Simulation summary

Task: estimate the r2SCAN+rVV10 result for a shorted capacitor of tetragonal (P4mm) BaTiO3 (001) between RuO2-ended SrRuO3(001) electrodes (9 cation planes thick, ending in BaO, cubic perovskite SrRuO3 strained to fit the film, abrupt single-domain model, polarity named as it started, at the interface that the polarization points away from) (remark: not checked against measurements; the film lost most of its polarization as it relaxed).
Answer: areal density of Ba(film)–Ru(electrode) contacts 25.4 per nm², d_min(Ba_film–Ru_electrode) 3.43 Å, mean interfacial bond length between film Ba and electrode Ru 3.43 Å, areal density of Ba(film)–Sr(electrode) contacts 6.4 per nm², d_min(Ba_film–Sr_electrode) 3.94 Å and mean interfacial bond length between film Ba and electrode Sr 3.94 Å